1. (Mg, Ge)-codoped GaN (10^17.2 and 10^16.75 cm⁻³, respectively) grown at 600 °C with anion share 1 under a hydrogen partial pressure of 10^0 bar and post-annealed at 600 °C: r²SCAN (remark: hydrogen from H2 or its compound with the anion, whichever gives it the lower chemical potential) Fermi energy ε_F at a temperature of 300 K 0.230 eV, acceptor ionisation energy 0.218 eV
2. crystal of GeO2 with aluminum doping of 10^15 per cm³, thermally annealed at 1000 °C following 1050 °C growth at anion share 1 under hydrogen at 10^0 bar: r²SCAN (remark: hydrogen from H2 or its compound with the anion, whichever gives it the lower chemical potential) Fermi energy ε_F at a temperature of 300 K 0.275 eV, common logarithm of the solubility per cubic centimeter 20.54, dopant supersaturation -2.42 eV